DFT results

Cs2UBr2F4 in Immm by DFT-HSE06 -> max. abs. magnetic moment per U atom (within atomic spheres) 1.62 μB